First-principles data

r²SCAN ΔSCF on r²SCAN+rVV10 geometries run on bare, unpassivated NiSi(010) (space group No. 62, Pnma setting, b shortest), N atom (in C6H18N3Sn; bonded to 2 C and Sn, and to Si of the surface; N-C 1.49 Å, N-Sn 2.30 Å, N-surface Si 1.89 Å) of reacted Sn(NMe2)4 (split into C6H18N3Sn (on Ni and Si) and C2H6N (on Si)), surface coverage 0.44 nm⁻² (remark: its lab check passed, but had no case like this; the thin slab distorts; the surface is metastable, as it has a lower form; other products may be lower) finished: core-level N 1s binding energy (from the Fermi level, calibrated to one measured line) = 399.46 eV
RPBE on rescaled PBEsol geometries run on TiN (titanium nitride) [Fm-3m, No. 225], Cu adatom on the (100) surface, bulk-terminated stepped (501) surface with steps along [010] and 10.5 Å wide terraces, Cu adsorbed at the terrace centre at one atom per 8.4 Å of step, bonded to 1 N and 3 Ti of the terrace (remark: not checked against measurements) finished: energy relative to its best terrace site = 0.10 eV
rev-vdW-DF2//r²SCAN+rVV10 run on ClF₃ on hydroxylated β-Ga₂O₃(010) carrying 5.8 on-top and 5.8 bridging OH groups per square nanometre, non-dissociative adsorption, θ = 0.73 nm⁻² (remark: not checked against measurements; partly dissociated, with a bond stretched by over 18%; at best metastable, as a reacted form is lower in r2SCAN+rVV10) finished: adsorption energy (negative if bound) = -1.13 eV
r²SCAN-D4//ωB97X-D3(BJ) run on gaseous Fe(CO)4(PMe3), name: tetracarbonyl(trimethylphosphine)iron (remark: not checked against measurements) finished: anion vertical detachment energy (the anion is in loosely held pieces) = 3.23 eV
LAK with a full core hole on r²SCAN geometries run on amorphous indium gallium zinc oxide with an atomic ratio of In:Ga:Zn = 2:1:1, O atom (neighbours Zn at 1.95 Å (which has 4 O), Zn at 1.97 Å (4 O), In at 2.13 Å (6 O), In at 2.21 Å (6 O)), defect-free, melt-quenched sample 5, broadened by 1 eV, energy scale aligned to the experimental peak of ZnO (remark: not checked against measurements; a learned potential made the glass) finished: peak cross-section of the O K-edge absorption (1st of 2 peaks) = 1.09 Mb, peak cross-section of the O K-edge absorption (2nd of 2 peaks) = 0.88 Mb
HSE06 run on anatase TiO2 [I41/amd], Co on Ti's site, charge +1, spin 1, about Cs symmetry, nucleus: Co with 6 O at 1.77 to 1.94 Å, part of the defect and with the most spin (remark: transition-metal guests' couplings missed their lab check; a lower, rearranged state exists; the orbital term is left out, and may be large) finished: principal ⁵⁹Co hyperfine value (smallest in size) = 15.1 MHz, principal ⁵⁹Co hyperfine value (middle in size) = -18.0 MHz, principal ⁵⁹Co hyperfine value (largest in size) = -250 MHz, core-polarization part of the isotropic ⁵⁹Co hyperfine coupling = -121 MHz
HISS run on Ga substituting for Hf near the a-HfO₂/a-In₃GaZn₂O₈ interface, 5.8 Å from interface 1 in a-HfO₂, coordinated by 6 O (remark: one site in one model; a metastable level in HSE06; the same calculation in HSE06 missed its lab check) finished: transition level above valence band of amorphous In3GaZn2O8 (0/-1) = 0.72 eV
harmonic transition-state theory on r²SCAN+rVV10//rev-vdW-DF2 run on reaction Ni(CH2CHCH2)(Cp)* → Ni(CH2CHCH2)* + (Cp)* on Ni-terminated δ-Ni2Si(100) (axes b < a < c) precovered with 5.7 CH3 per nm², in-plane cell area 1.05 nm² (remark: the same calculation in rev-vdW-DF2 missed its lab check on clean surfaces' barriers; the layer rearranges into a higher form than its reference, and a lower one may exist; no saddle, and the path may rise further; may be too fast, as any rise to the separated fragments isn't counted) finished: log10 of the forward rate constant in s⁻¹ (200 °C) = 3.5, log10 of the forward rate constant in s⁻¹ (300 °C) = 5.1, log10 of the forward rate constant in s⁻¹ (400 °C) = 6.2
PBEsol run on α-cristobalite SiO2(101) with 4.9 single silanols per nm², band of the skeletal bend at CH bonded to two C and O (mixed with the skeletal bend at Al bonded to C and three O; rock of CH3 bonded to C; one mode per cell) at the reacting site after the step O-SiMe3* + AlMe2(OiPr) → O-AlMe(OiPr)* + SiMe4 (earlier: SiMe3(NMe2) binds at O-H and loses NMe2 as HNMe2), 1.6 nm² cell (remark: not checked against measurements; the product may have lower forms; rough, from few k-points) finished: infrared intensity (per cell, summed over both in-plane directions) = 5.4 km/mol
r²SCAN+rVV10 run on vitreous GeS₂, reaction Ge-S + H2 → Ge-H + H-S of one molecule with one Ge-S bond, final state, r(Ge–S) = 2.14 Å before reaction, one bond chosen for a low product energy, attacked GeS_3, leaving SGe_2, angle to the bond 104° (remark: a learned potential made the glass; the attacked bond doesn't fully break) finished: distance from the attacked Ge to the leaving S = 2.35 Å, distance from the attacked Ge to the molecule's attacking H = 1.53 Å, distance from the molecule's attacking H to the transferred H = 3.09 Å, distance from the leaving S to the transferred H = 1.37 Å
rev-vdW-DF2 run on amorphous InGaZnO4 with 6.9 OH per nm², band of the bend of OH bonded to Ga (mixed with the bend of OH bonded to Ga and Hf; the lower in wavenumber of 2 such; one mode per cell) at the reacting site after the step O-HfCl3* + H2O → O-HfCl2(OH)* + HCl (earlier: HfCl4 binds at O-H and loses Cl as HCl), 1.2 nm² cell (remark: not checked against measurements; one small patch, and a learned potential made the glass; other bonds also changed, which the equation doesn't show; the product may have lower forms) finished: infrared intensity (per cell, field normal to the surface) = 0.1 km/mol
r²SCAN on HSE06 geometries run on rutile SnO2 [P42/mnm], Tc on Sn's site, charge 0, spin 3/2, about D2h symmetry finished: net spin on all the O atoms = 0.56 electrons, net spin on all the Sn atoms = 0.06 electrons, net spin on all the Tc atoms = 2.38 electrons
HSE06 run on GaN (gallium nitride), Mn incorporated on the Ga sublattice adjacent to a H interstitial defect (Mn_Ga–Hᵢ), charge +1, spin 2, about Cs symmetry, nucleus: H with 1 N at 1.01 Å and 1 Mn at 1.94 Å, part of the defect, 1.94 Å from the atom with the most spin finished: principal ¹H hyperfine value (smallest in size) = -19.1 MHz, principal ¹H hyperfine value (middle in size) = -19.2 MHz, principal ¹H hyperfine value (largest in size) = 20.3 MHz
PBEsol ΔSCF on r²SCAN+rVV10 geometries run on AlN(0001) with 0.75 F per top-layer Al atom, surface F atom (bonded to Al; 0.1 Å below the adsorbate-free surface's top heavy atom; one of 6 alike) beside intact adsorbed acetylacetone (enol), surface coverage 1.00 nm⁻² (remark: its lab check passed, but had no case like this; the slab has an unscreened polarization field; the slab's own field lowers the top's lines by roughly 0.55 eV against the substrate's; a bond of the surface opens) finished: core-level F 1s binding energy (from the vacuum level of the adsorbate-free surface, calibrated to one measured line) = 690.29 eV
r²SCAN run on α-Al₂O₃ [R-3c, No. 167], Be incorporated on the Al sublattice (Be_Al), total magnetic moment 1 μB for q = 0 and 0 μB for q = -1 (remark: such energies were too low in their lab check) finished: vertical emission energy if radiative (electron capture at charge 0) = 5.45 eV, vertical photoionization energy (hole release from charge 0) = 1.70 eV
r²SCAN run on interstitial H in amorphous Sn-Zn oxide (Sn:Zn = 1:1), 155-atom sample no. 1, Fermi level at the conduction band minimum, against ½H2 (remark: a learned potential made the glass; not checked against measurements) finished: formation energy at the most stable site (charge +1) = -1.48 eV, formation energy at the most stable site (charge -1, counting only the hydride at -1) = 0.99 eV